DFT results

Formula, Symmetry, Functional, Result
orthorhombic LuNiPb, "Pnma, no. 62", r2SCAN, bulk elastic modulus 98 GPa
monoclinic Fe₃O₅, "C2/c, no. 15", r2SCAN+U, E_form -1.51 eV atom⁻¹